Calculated properties

At the r2SCAN+rVV10 with HSE06 band edges level, interstitial O in cristobalite-like GeSe2 (I-42d) (remark: a lower state may be missing; a further charge may be stable) shows a highest thermodynamically stable charge state of 2 e and a lowest stable net charge of -2 e.
According to DFT-HSE06, a Cl_Sb center in zincblende InSb (#216) (remark: this method missed its lab check) has a highest thermodynamically stable charge state of 2 e and a lowest stable net charge of 0.00 e.
According to dielectric-dependent range-separated hybrid r2SCAN, Se-site Ga in free-standing GaSe single layer has a q_max (stable charge states) of 1 e and a lower end of the range of stable charges of -1 e.
At the DD-RSH-CAM level, interstitial Mo in ZnTe (F-43m) (remark: a lower state may be missing; a charge may not be stable; this method missed its lab check) shows a highest thermodynamically stable charge state of 3 e.
At the DFT-HSE06 level, In on W's site in 2H-WS2 (P63/mmc) (remark: not checked against measurements) shows a highest thermodynamically stable charge state of 0.00 e and a lowest stable net charge of -2 e.
According to r2SCAN with HSE06 band edges, zinc substituting for boron in cubic boron monoarsenide (remark: this method missed its lab check) has a highest thermodynamically stable charge state of 0.00 e and a lowest stable net charge of -1 e.
At the r2SCAN with HSE06 band edges level, a Ga_Y center in Al3 N4 Y1 (#8) (an ordered alloy) shows a highest thermodynamically stable charge state of 2 e and a lowest stable net charge of 0.00 e.
At the DD-RSH-CAM level, a W_Sc center in ordered Sc₀.₁₂₅Al₀.₈₇₅N (#8) (an ordered alloy) shows a highest thermodynamically stable charge state of 3 e and a lowest stable net charge of -2 e.
According to DD-RSH-CAM, a Ruᵢ center in LiNbO3-type LiTaO₃ (remark: a lower state may be missing; a further charge may be stable; the carriers may be the host's own; a charge may not be stable; this method missed its lab check) has a highest thermodynamically stable charge state of 6 e.
At the r2SCAN with HSE06 band edges level, a Cr_Ga center in zincblende GaP (remark: this method missed its lab check) shows a highest thermodynamically stable charge state of 1 e.
At the r2SCAN with HSE06 band edges level, Si on Zr's site in Pb2ZrTiO6 (R3m) (remark: a further charge may be stable) shows a highest thermodynamically stable charge state of 2 e and a lowest stable net charge of 0.00 e.
At the r2SCAN+rVV10 with HSE06 band edges level, a Cl_Se center in γ-InSe (#160) (on the 3a site with 3 In neighbours at a mean 2.65 Å) (remark: this method missed its lab check) shows a highest thermodynamically stable charge state of 1 e and a lowest stable net charge of 0.00 e.